Computed values

crystal  space group  case  functional  remark  result
Mn3Ge  Pm-3m  (311) surface, 4.3 Å film  DFT (PBEsol)  doubtful  density of states within about 0.2 eV of the Fermi level 0.800 states/eV per atom; spin polarisation near the Fermi level 11.87 %; largest spin moment on one atom 3.057 μB
Sc2InAlN4  P4/mmm  (110) surface, 6.7 Å film  r2SCAN+D3(BJ)-ATM  -  surface energy 1.23 J/m2
Heusler ScPd2In  -  -  HSE06 hybrid DFT  -  density of states within about 0.4 eV of the Fermi level 0.402 states/eV per atom
tetragonal SrYSe2F(100) surface  P4/nmm  8.1 Å thick  optB88-vdW  -  electron affinity 3.88 eV
rhombohedral AlBAs2  R3m  -  optB88-vdW  -  calculated smallest direct gap 0.791 eV
Ti2Ag  I4/mmm  (101) surface, 5.6 Å film  r2SCAN meta-GGA  -  surface energy 1.98 J/m2
cubic LaCo2  Fd-3m  -  DFT-LDA  -  density of states within about 0.4 eV of the Fermi level 1.509 states/eV per atom; spin polarisation near the Fermi level -14.07 %; largest spin moment on one atom 0.164 μB
triclinic ZrBr2I2  P-1  neutral bromine vacancy, 30-atom host supercell  PBE0  doubtful  calculated widest gap near the Fermi level 2.147 eV
MgY2S3  -  (100) slab, thickness ≈ 8 Å, indexed as {110} in the underlying cubic cell  HSE06 hybrid DFT  -  calculated band gap 0.00 eV
ε-FeSi-type NiSi  -  beryllium-for-nickel substitution, sublattice concentration 1/16  DFT (PBEsol)  -  substitution energy 2.21 eV
monoclinic HfZr2Se3Te2S  Cm  -  r2SCAN-L  doubtful: it includes the strain energy of another functional's geometry  energy of mixing from HfZr2Se3Te3 and HfZr2Se3S3 in the Cm structure 5.713 meV/atom
tetragonal Ba3Ca4(001) surface  I4/mmm  15.5 Å thick  r2SCAN meta-GGA  -  work function 2.21 eV